First-principles data

At the PET-OMAD-S (machine-learned potential) level, tetragonal RuCo2PdSi8 (P4/mmm) (at 2 gigapascals) shows a cell volume per atom of 13.6 Å3/atom.
According to r²SCAN, B1 LiCl has a m_e* of 0.47 m0.
According to GGA-PBE, Mo2Ag2Cu (I4mm) has a DOS near E_F (about ±0.2 eV) of 0.774 states/eV per atom.
According to SevenNet-0 (machine-learned potential), trigonal VW7N8 (P3m1) (remark: without LO-TO splitting) has a maximum zone-center phonon frequency (no LO-TO splitting) of 862 cm^-1.
According to r²SCAN, monoclinic ordered PtNiGe0.5Si1.5 (Pm) (uniaxial strain ε = +0.5% along [010]) has a DOS near E_F (about ±0.2 eV) of 0.220 states/eV per atom.
At the GGA-PBEsol level, monoclinic TaNbO5 (Pm) (-0.8% (001) biaxial strain) shows a longest center-to-vertex distance in the Nb coordination polyhedron of 2.251 Å and a lattice strain Δd/d_0 of the (001) planes of 0.548 %.
According to r²SCAN, rhombohedral ordered MgGe0.5Si0.5O3 (R3) has a reciprocal of the direction-averaged inverse hole effective mass of 2.285 m0.
According to GGA-PBEsol, orthorhombic ordered Ge0.4Sn0.6O2 (Cmmm) has a calculated bandgap of 0.46 eV.